Simulation summary

HSE06 gives the rubidium lithium mercury telluride RbLiHgTe2 (I-4m2, #119) a calculated Eg^dir of 1.357 eV.